We ran SevenNet-0 (machine-learned potential) on rhombohedral Na₂MnV₃O₈ (space group R3) (remark: not the ground state) and found that its atomic volume is 12 Å^3/atom.